Calculated properties

## LaScZn2 [P4/mmm]
PET-OMAD-S (machine-learned potential) results
mean atomic volume: 21.1 Å3/atom

## Zr2TiSn2Se10 [C2/m], neutral antisite titanium on the zirconium sublattice (Ti_Zr), 30-atom cell
HSEsol results
calculated widest DOS gap near the Fermi level E_F: 0.644 eV
calculated ε(lowest unoccupied) − ε(highest occupied): 0.644 eV

## BaPt2GeBi [P21/m], (100) surface, 9.5 Å film
DFT (r2SCAN) results
average nearest-neighbor distance: 2.674 angstrom
film thickness measured between the outermost atomic centers: 7.802 angstrom
smallest interatomic separation: 2.419 angstrom

## Ba4Ag2N [P21/m], (010) surface, 3.8 Å film
optB88-vdW results
remark: doubtful: the cells may differ in a second way, such as a distortion that only some of them made, so their differences needn't come from the stated change
density of states N(E) averaged over approximately E_F ± 0.2 eV: 1.111 states/eV per atom

## Fe2Ni3Cu [P4/mmm]
DFT (PBEsol) results
mean atomic volume: 10.8 Å3/atom

## PtS2 [R-3m], 2D sheet, 3 layers
HSE06+D3 results
calculated minimum direct band gap: 2.155 eV
reciprocal of the direction-averaged inverse hole effective mass: 0.873 m_e

## Ni8P [I4/mmm], (101) surface, 9.4 Å film
hybrid DFT (HSE06) results
remark: doubtful: the cells may be in different spin or electronic states, so their differences needn't come from the stated change
density of states N(E) averaged over approximately E_F ± 0.2 eV: 0.210 states/eV per atom
spin polarization around the Fermi energy: -5.72 %
maximum spin magnetic moment on a single atom: 1.017 μ_B

## Ag2GeS2Se [Cmc2_1], (100) facet, 11.8 Å film
r2SCAN+D3(BJ) results
surface energy: 0.33 J m⁻²

## HfZr2TiO8 [C2/m]
hybrid DFT (HSE06) results
calculated widest DOS gap near the Fermi level E_F: 4.154 eV
calculated ε(lowest unoccupied) − ε(highest occupied): 4.154 eV

## CsBeBr3 [Cmc2_1], substitutional sulfur impurity at the bromine site (S_Br) (next to 2 Be), 1 in 18
GAM results
remark: doubtful: it includes the strain energy of another functional's geometry
substitution energy E_sub: 1.95 eV

## SrAl2P2 [P6_3/mmc], substitutional gallium impurity at the aluminum site (Ga_Al), 1 in 12
DFT (PBEsol) results
substitution energy E_sub: 0.09 eV

## Ga3Al2PSb4 [R3m], (11-20) surface, 6.4 Å film
DFT (PBEsol) results
surface energy: 0.60 J m⁻²